With r2SCAN meta-GGA, we obtain for Pt substituting for Cu in NiAs-type SnCu (P63/mmc) (1 in 16) a lattice constant a of 4.136 Å, a lattice constant c of 5.050 Å, a mean distance from the doped site to its 8 nearest neighbours of 2.692 Å and a change in volume per atom of 0.573 %.